rhombohedral InHf3F15 in R-3c by r2SCAN => root-mean-square displacement of In along one axis at 298 K 0.069 Å, root-mean-square displacement of Hf along one axis at 298 K 0.060 Å, root-mean-square displacement of F along one axis at 298 K 0.108 Å
P-phase copper(I) tetrathiomolybdate by r²SCAN+rVV10 => root-mean-square displacement of Cu along one axis at 298 K 0.123 Å, root-mean-square displacement of Mo along one axis at 298 K 0.094 Å, root-mean-square displacement of S along one axis at 298 K 0.115 Å
orthorhombic Cs2LiLa(BO3)2 in Pbcm by r2SCAN => root-mean-square displacement of Cs along one axis at 298 K 0.141 Å, root-mean-square displacement of Li along one axis at 298 K 0.114 Å, root-mean-square displacement of La along one axis at 298 K 0.084 Å, root-mean-square displacement of B along one axis at 298 K 0.098 Å, root-mean-square displacement of O along one axis at 298 K 0.121 Å
monoclinic Na3Al(HPO4)(PO4)(OH) in C2/m by r2SCAN => root-mean-square displacement of Na along one axis at 298 K 0.156 Å, root-mean-square displacement of Al along one axis at 298 K 0.074 Å, root-mean-square displacement of H along one axis at 298 K 0.156 Å, root-mean-square displacement of P along one axis at 298 K 0.077 Å, root-mean-square displacement of O along one axis at 298 K 0.100 Å
rhombohedral MnTi(SO4)3 in R3c by r²SCAN+U => root-mean-square displacement of Mn along one axis at 298 K 0.096 Å, root-mean-square displacement of Ti along one axis at 298 K 0.073 Å, root-mean-square displacement of S along one axis at 298 K 0.084 Å, root-mean-square displacement of O along one axis at 298 K 0.119 Å
tetragonal Pr2MgNi2 in P4/mbm by r2SCAN => root-mean-square displacement of Pr along one axis at 298 K 0.099 Å, root-mean-square displacement of Mg along one axis at 298 K 0.117 Å, root-mean-square displacement of Ni along one axis at 298 K 0.125 Å
BiMg2MnO6 in R3 by r²SCAN+U => root-mean-square displacement of Bi along one axis at 298 K 0.063 Å, root-mean-square displacement of Mg along one axis at 298 K 0.071 Å, root-mean-square displacement of Mn along one axis at 298 K 0.055 Å, root-mean-square displacement of O along one axis at 298 K 0.074 Å
TeSe2 in C2 by r²SCAN+rVV10 => root-mean-square displacement of Te along one axis at 298 K 0.133 Å, root-mean-square displacement of Se along one axis at 298 K 0.141 Å
orthorhombic BaLaCuS3 in Pnma by r²SCAN+rVV10 => root-mean-square displacement of Ba along one axis at 298 K 0.098 Å, root-mean-square displacement of La along one axis at 298 K 0.087 Å, root-mean-square displacement of Cu along one axis at 298 K 0.120 Å, root-mean-square displacement of S along one axis at 298 K 0.093 Å
BaNd2O4 in Pnma by r2SCAN => root-mean-square displacement of Ba along one axis at 298 K 0.088 Å, root-mean-square displacement of Nd along one axis at 298 K 0.071 Å, root-mean-square displacement of O along one axis at 298 K 0.092 Å
Mg7Si8O22(O2) in C2/m by r2SCAN => root-mean-square displacement of Mg along one axis at 298 K 0.078 Å, root-mean-square displacement of Si along one axis at 298 K 0.065 Å, root-mean-square displacement of O along one axis at 298 K 0.085 Å
tetragonal RbAgO in I4/mmm by r2SCAN => root-mean-square displacement of Rb along one axis at 298 K 0.140 Å, root-mean-square displacement of Ag along one axis at 298 K 0.131 Å, root-mean-square displacement of O along one axis at 298 K 0.135 Å
monoclinic Na2Cd3Br8 in C2/m by r²SCAN+rVV10 => root-mean-square displacement of Na along one axis at 298 K 0.187 Å, root-mean-square displacement of Cd along one axis at 298 K 0.161 Å, root-mean-square displacement of Br along one axis at 298 K 0.164 Å
orthorhombic Al3Te3I in Pnma by r²SCAN+rVV10 => root-mean-square displacement of Al along one axis at 298 K 0.132 Å, root-mean-square displacement of Te along one axis at 298 K 0.128 Å, root-mean-square displacement of I along one axis at 298 K 0.158 Å
cubic Cr4Al13Si4 in F-43m by r2SCAN => root-mean-square displacement of Cr along one axis at 298 K 0.057 Å, root-mean-square displacement of Al along one axis at 298 K 0.085 Å, root-mean-square displacement of Si along one axis at 298 K 0.070 Å
LaMgB3O7 in Cmme by r2SCAN => root-mean-square displacement of La along one axis at 298 K 0.066 Å, root-mean-square displacement of Mg along one axis at 298 K 0.064 Å, root-mean-square displacement of B along one axis at 298 K 0.059 Å, root-mean-square displacement of O along one axis at 298 K 0.063 Å